Simulation summary

| Compound | Symmetry | Case | Theory | Result |
|---|---|---|---|---|
| Hf2 Li6 S7 | No. 15 | - | DFT (PBE) | average S-site bond length (6 nearest neighbors) 2.565 Å |
| disilicon dinitride oxide | No. 36 | (001) in-plane biaxial strain of +3% | r2SCAN meta-GGA | elastic strain energy 25.43 meV atom⁻¹; direction-averaged in-plane stress σ_ip (positive for tension) 11.41 GPa |
| LuScSi2O7 | C2/m | C2 order with 67% unlike pairs | r2SCAN meta-GGA | m_e* 2.29 m_e |
| ordered In1.5Ga0.5O3 | No. 146 | (0001) in-plane biaxial strain of +1% | PBE0@PBE | calculated energy gap 3.20 eV |
| Sr2MnO4 | I4/mmm | -2% uniaxial strain along [110] | r2SCAN meta-GGA | strain averaged over the two transverse directions 0.458 % |
| Al3 As1 Ga3 N5 | No. 8 | (001) in-plane biaxial strain of +1% | r2SCAN meta-GGA | DOS near E_F (about ±0.4 eV) 0.036 states/eV per atom |
| Li4BaN2 | I41/amd | +0.5% biaxial strain in the (110) plane | PBE+D3(BJ) | elastic strain energy 0.213 meV atom⁻¹; direction-averaged in-plane stress σ_ip (positive for tension) 0.452 GPa |
| AuTe2I | Pmma | -0.8% uniaxial strain along [010] | PET-OMat-S (machine-learned potential) | elastic strain energy 0.484 meV atom⁻¹; longitudinal stress in uniaxial tension (+) or compression (−) -0.592 GPa |